First-principles data

r²SCAN+rVV10 run on Sc2CF2 [R-3m] finished: mean vibrational wavenumber of the Sc sublattice = 272 cm^-1, mean vibrational wavenumber of the C sublattice = 554 cm^-1, mean vibrational wavenumber of the F sublattice = 278 cm^-1
r²SCAN+U run on orthorhombic Na4Mn2O5 [Fddd] finished: mean vibrational wavenumber of the Na sublattice = 228 cm^-1, mean vibrational wavenumber of the Mn sublattice = 285 cm^-1, mean vibrational wavenumber of the O sublattice = 406 cm^-1
r2SCAN run on tetragonal MgRu2O6 [P4_2/mnm] finished: first moment of the normalized phonon density of states = 400 cm^-1, Debye characteristic temperature from the first moment of the phonon spectrum = 768 K, maximum phonon gap width Δω_max = 0 cm^-1, zero-point energy correction = 74.5 meV/atom, specific heat c_v at 298 K = 0.506 J/g·K
r²SCAN+U run on monoclinic Ga2V3O8 [C2/c] finished: mean vibrational wavenumber of the Ga sublattice = 244 cm^-1, mean vibrational wavenumber of the V sublattice = 294 cm^-1, mean vibrational wavenumber of the O sublattice = 473 cm^-1
r²SCAN+U run on tetragonal NiCoFeF6 [P4_2nm] finished: mean vibrational wavenumber of the Ni sublattice = 234 cm^-1, mean vibrational wavenumber of the Co sublattice = 221 cm^-1, mean vibrational wavenumber of the Fe sublattice = 221 cm^-1, mean vibrational wavenumber of the F sublattice = 298 cm^-1
r2SCAN run on tetragonal ZnCr5S8 [I-4m2] finished: first moment of the normalized phonon density of states = 246 cm^-1, Debye characteristic temperature from the first moment of the phonon spectrum = 472 K, maximum phonon gap width Δω_max = 0 cm^-1, zero-point energy correction = 45.8 meV/atom, specific heat c_v at 298 K = 0.528 J/g·K
r2SCAN run on monoclinic HfB2O5 [P2_1/c] finished: mean vibrational wavenumber of the Hf sublattice = 163 cm^-1, mean vibrational wavenumber of the B sublattice = 860 cm^-1, mean vibrational wavenumber of the O sublattice = 585 cm^-1
r2SCAN run on K2SO4 [Pnma] finished: mean vibrational wavenumber of the K sublattice = 127 cm^-1, mean vibrational wavenumber of the S sublattice = 676 cm^-1, mean vibrational wavenumber of the O sublattice = 478 cm^-1
r²SCAN+rVV10 run on tetragonal Ag2MgGeSe4 [I-4] finished: mean vibrational wavenumber of the Ag sublattice = 72 cm^-1, mean vibrational wavenumber of the Mg sublattice = 248 cm^-1, mean vibrational wavenumber of the Ge sublattice = 198 cm^-1, mean vibrational wavenumber of the Se sublattice = 146 cm^-1
r²SCAN+U run on rhombohedral CaNi(CO3)2 [R-3] finished: mean vibrational wavenumber of the Ca sublattice = 212 cm^-1, mean vibrational wavenumber of the Ni sublattice = 215 cm^-1, mean vibrational wavenumber of the C sublattice = 1016 cm^-1, mean vibrational wavenumber of the O sublattice = 528 cm^-1
r2SCAN run on rhombohedral Ba2CuO2F [R-3m] finished: mean vibrational wavenumber of the Ba sublattice = 95 cm^-1, mean vibrational wavenumber of the Cu sublattice = 167 cm^-1, mean vibrational wavenumber of the O sublattice = 373 cm^-1, mean vibrational wavenumber of the F sublattice = 153 cm^-1
r2SCAN run on Ca3WO6 [P21/c] finished: mean vibrational wavenumber of the Ca sublattice = 221 cm^-1, mean vibrational wavenumber of the W sublattice = 187 cm^-1, mean vibrational wavenumber of the O sublattice = 420 cm^-1
r²SCAN+U run on monoclinic Ca2MnZrO6 [P2_1/c] finished: mean vibrational wavenumber of the Ca sublattice = 208 cm^-1, mean vibrational wavenumber of the Mn sublattice = 343 cm^-1, mean vibrational wavenumber of the Zr sublattice = 235 cm^-1, mean vibrational wavenumber of the O sublattice = 420 cm^-1
r²SCAN+rVV10 run on monoclinic BaSe2F10 [C2/c] finished: mean vibrational wavenumber of the Ba sublattice = 94 cm^-1, mean vibrational wavenumber of the Se sublattice = 262 cm^-1, mean vibrational wavenumber of the F sublattice = 295 cm^-1
r2SCAN run on orthorhombic RhSi finished: first moment of the normalized phonon density of states = 250 cm^-1, Debye characteristic temperature from the first moment of the phonon spectrum = 480 K, maximum phonon gap width Δω_max = 17 cm^-1, zero-point energy correction = 46.5 meV/atom, specific heat c_v at 298 K = 0.333 J/g·K
r2SCAN run on tetragonal Al2GeS [I-42d] finished: mean vibrational wavenumber of the Al sublattice = 280 cm^-1, mean vibrational wavenumber of the Ge sublattice = 178 cm^-1, mean vibrational wavenumber of the S sublattice = 244 cm^-1